Computed values

MACE-MPA-0 (machine-learned potential) gives copper zinc indium selenide (Cu2ZnIn2Se5) (space group Cm) (remark: without LO-TO splitting) a highest Γ-point phonon frequency of 218 cm^-1.
r²SCAN predicts that Ag2GeTeO6 (space group R3) (on the lattice of Ag2SiTeO6) (remark: without LO-TO splitting) has a highest Γ-point phonon frequency of 715 cm^-1.
PET-OMat-S (machine-learned potential) gives intermetallic Sc3RuAg2 (space group P4/mmm) (+2% axial strain in the [001] direction) (remark: without LO-TO splitting) a highest Γ-point phonon frequency of 278 cm^-1.
GGA-PBEsol gives LaCu2BiO2Te2 (space group P4mm) (remark: without LO-TO splitting) a highest Γ-point phonon frequency of 398 cm^-1.